We ran LDA on RhIr3O8 [Cmmm] (+1% biaxial strain in the (001) plane) and found that its DOS near EF (about ±0.4 eV) is 0.477 states/eV per atom and its average in-plane normal stress (+ tensile, − compressive) is 4.566 GPa.